Computed values

| formula | symmetry | system | method | result |
|---|---|---|---|---|
| Cu₂BiS₃ | P2₁/c | +1.5% uniaxial deformation along [100] | DFT (PBEsol) | energy relative to the unstrained structure 0.512 meV/atom; uniaxial stress (tension positive) 0.583 GPa |
| LaAuAl | P6₃/mmc | - | r2SCAN meta-GGA | density ρ 8.235 g/cc; nearest-neighbor distance averaged over all atoms 2.873 angstrom; a 4.585 angstrom; unit-cell parameter c 8.038 angstrom; average of the 3 shortest interatomic distances from the Al site 2.647 angstrom |